## monocalcium gallate (CaGa2O4) in Pnma
PBEsol results
density: 4.69 g/cm³
energy above competing phases: 17 meV/atom

## Co2Al5 in P63/mmc
r²SCAN results
density: 4.45 g/cm³
energy above competing phases: -17 meV/atom
cohesive energy: 4.32 eV/atom
states at Fermi level: 0.12 per eV per atom
observed: density = 4.329 g/cm³ (X-ray)

## NaTa3Ir3CuSn2Sb2 in R3m
r²SCAN results
density: 11.66 g/cm³
energy above competing phases: 21 meV/atom
cohesive energy: 5.63 eV/atom

## Hf3ON in Fddd
PBEsol results
density: 13.84 g/cm³
energy above competing phases: 150 meV/atom
states at Fermi level: 0.43 per eV per atom

## Nb2B2C in P-6m2
r²SCAN results
density: 7.27 g/cm³
energy above competing phases: 35 meV/atom
cohesive energy: 7.27 eV/atom
states at Fermi level: 0.31 per eV per atom

## La2Si2O in Pmmn
r²SCAN results
density: 5.10 g/cm³
energy above competing phases: 73 meV/atom
cohesive energy: 5.67 eV/atom
states at Fermi level: 0.26 per eV per atom

## B7O3N5 in R3m
r²SCAN results
density: 3.46 g/cm³
energy above competing phases: 183 meV/atom
cohesive energy: 6.64 eV/atom

## Tl2Ti2O7 in P21/c
r²SCAN results
density: 7.75 g/cm³
energy above competing phases: 18 meV/atom
cohesive energy: 5.20 eV/atom

## NdTiNbO6 in P3
r2SCANh results
density: 5.36 g/cm³
energy above competing phases: 38 meV/atom

## CsCuPTeSe2 in P21/c
r²SCAN results
density: 4.61 g/cm³
cohesive energy: 3.12 eV/atom

## RbAg2 in P6/mmm
r2SCAN+rVV10 results
density: 5.34 g/cm³
energy above competing phases: 190 meV/atom
cohesive energy: 2.20 eV/atom
states at Fermi level: 0.25 per eV per atom

## Zn6Mn5Ge3N14 in R3
r²SCAN results
density: 5.63 g/cm³
energy above competing phases: 118 meV/atom
cohesive energy: 3.94 eV/atom
states at Fermi level: 0.20 per eV per atom